Calculated properties

| Formula | Functional | Remark | Result |
|---|---|---|---|
| single adatom of Mo on Ru(0001) with one quarter of its top-layer sites taken by Ga | RPBE | not checked against measurements; the added element's arrangement is assumed | hopping diffusion barrier in the easiest direction 1.165 eV |
| single adatom of Ru on Co(0001) with one quarter of its top-layer sites taken by Mg | RPBE | not checked against measurements; the added element's arrangement is assumed | hopping diffusion barrier in the easiest direction 1.216 eV; barrier for exchange with a surface atom 1.339 eV |
| Ru monomer on a monolayer of Nb strained pseudomorphically to Ta(110) | RPBE | not checked against measurements; the added element's arrangement is assumed | hopping diffusion barrier in the easiest direction 0.500 eV |
| Cu monomer on a monolayer of Nb strained pseudomorphically to Mo(110) | r2SCAN+rVV10 | not checked against measurements; the added element's arrangement is assumed | hopping diffusion barrier in the easiest direction 0.251 eV |
| a single Ir adatom on Cu(100) under 3% of biaxial compression | PBEsol | not checked against measurements | hopping diffusion barrier in the easiest direction 1.069 eV; barrier for exchange with a surface atom 0.851 eV |
| a single Ru adatom on two layers of pseudomorphic Ru on Ir(111) | RPBE | not checked against measurements; the added element's arrangement is assumed | hopping diffusion barrier in the easiest direction 0.589 eV |
| a single Ru adatom on one layer of pseudomorphic Nb on W(110) | r2SCAN+rVV10 | not checked against measurements; the added element's arrangement is assumed | hopping diffusion barrier in the easiest direction 0.601 eV |
| a single Rh adatom on Rh(111) with Mn in a quarter of its top layer | RPBE | not checked against measurements; the added element's arrangement is assumed | hopping diffusion barrier in the easiest direction 0.074 eV |
| individual Zn atom on an uncovered GaN(10-10) substrate | r2SCAN+rVV10 | this method missed its lab check on barriers | hopping diffusion barrier in the easiest direction 0.687 eV; hopping diffusion barrier in the second easiest direction 0.921 eV |
| a single Pd adatom on bare Si(100), with buckled dimers (p(2×2)) | PBEsol | the same calculation in r2SCAN+rVV10 missed its lab check on barriers | hopping diffusion barrier in the easiest direction 0.648 eV; hopping diffusion barrier in the second easiest direction 0.850 eV |
| a single O adatom on bare θ-TaN(0001), ending in Ta | r2SCAN+rVV10 | this method missed its lab check on barriers; the program warned about an electronic state; the slab's magnetism may be an artefact | hopping diffusion barrier in the easiest direction 0.794 eV |
| lone silicon adatom on otherwise adsorbate-free β-Si3N4(0001) | rev-vdW-DF2 | the same calculation in r2SCAN+rVV10 missed its lab check on barriers; the adatom is metastable, as it's lower once it enters or rearranges the surface; it may sink or react before it hops; the surface is metastable, as it has a lower form | hopping diffusion barrier in the easiest direction 1.194 eV |